With r2SCAN, we obtain for Al3 Cu2 Ti1 (Cmmm, #65) a ΔEf of -0.3 eV/atom.

With r2SCAN, we obtain for Au3 Sn1 Y4 (Pmm2, #25) a ΔEf of -0.9 eV/atom.

With r2SCAN, we obtain for H2 K2 S1 (I4/mmm, #139) a ΔEf of -0.8 eV/atom.

With r²SCAN+rVV10, we obtain for C6H4N4O3Zn (P21/c) a ΔEf of -0.2 eV/atom.

Calculations on K2MnGeTe4 (I-42m) with r²SCAN+rVV10 yield a ΔEf of -0.7 eV/atom.

Calculations on Cl5 Cs1 K2 Pb1 (Immm, #71) with r²SCAN+rVV10 yield a ΔEf of -2.0 eV/atom.

With r²SCAN+rVV10, we obtain for Ac2 Ca1 N1 Tl1 (P4/mmm, #123) a ΔEf of -0.9 eV/atom.

Calculations on Ir4 La7 Pd1 (Cm, #8) with r2SCAN yield a ΔEf of -0.7 eV/atom.

With r2SCAN, we obtain for Rh3 Ru1 Si4 Y2 (P-4m2, #115) a ΔEf of -1.1 eV/atom.

Calculations on CuMgSi4O10 (P4/ncc) with r²SCAN+U yield a ΔEf of -2.8 eV/atom.

With r2SCAN, we obtain for Ca3RhC4 (C2/m) a ΔEf of -0.3 eV/atom.

Calculations on Cu2ZnSi (R-3m) with r2SCAN yield a ΔEf of 0.0 eV/atom.

With r²SCAN+rVV10, we obtain for KAgHgBr6 (P1) a ΔEf of -0.7 eV/atom.

Calculations on Mg4CuAg (I422) with r2SCAN yield a ΔEf of -0.1 eV/atom.

Calculations on TlSrSCl (R3m) with r²SCAN+rVV10 yield a ΔEf of -1.8 eV/atom.

With r2SCAN, we obtain for Ag2 Ca2 Zn3 (C2/m, #12) a ΔEf of -0.3 eV/atom.

With r2SCAN, we obtain for ErOF (R-3m) a ΔEf of -4.3 eV/atom.

Calculations on Hf2 Si2 Ti1 (P4/mbm, #127) with r2SCAN yield a ΔEf of -0.8 eV/atom.

Calculations on Mg4RhPt2Au (R-3m) with r2SCAN yield a ΔEf of -0.7 eV/atom.

Calculations on Ir2 K3 O6 (R-3, #148) with r2SCAN yield a ΔEf of -1.3 eV/atom.

Calculations on Ge13 Ho3 Ir4 (Pm-3n, #223) with r2SCAN yield a ΔEf of -0.5 eV/atom.

With r²SCAN+rVV10, we obtain for Bi1 Ce1 Se4 Tl2 (P2/m, #10) a ΔEf of -1.0 eV/atom.

Calculations on Fe1 Ga3 Pt12 (P4/mmm, #123) with r2SCAN yield a ΔEf of -0.4 eV/atom.

Calculations on Cr2P5O16 (P2/c) with r²SCAN+U yield a ΔEf of -2.4 eV/atom.

With r2SCAN, we obtain for Hf2CuAs (P21/m) a ΔEf of -0.7 eV/atom.

With r²SCAN+U, we obtain for Cu1 F4 Na2 (P21/c, #14) a ΔEf of -2.5 eV/atom.

With r2SCAN, we obtain for Mn3 Pt5 (Cmmm, #65) a ΔEf of -0.6 eV/atom.

Calculations on Ga3 In1 Nb12 (Pmmm, #47) with r2SCAN yield a ΔEf of -0.2 eV/atom.

Calculations on La1 Mg2 Si2 (I4/mmm, #139) with r2SCAN yield a ΔEf of -0.5 eV/atom.

With r²SCAN+rVV10, we obtain for F3 Rb1 Sn1 (Pmmn, #59) a ΔEf of -2.7 eV/atom.

Calculations on Sb4 Sc1 Y3 (P2/c, #13) with r²SCAN+rVV10 yield a ΔEf of -1.3 eV/atom.

With r²SCAN+U, we obtain for Mn1 O3 Zn1 (Pnma, #62) a ΔEf of -1.7 eV/atom.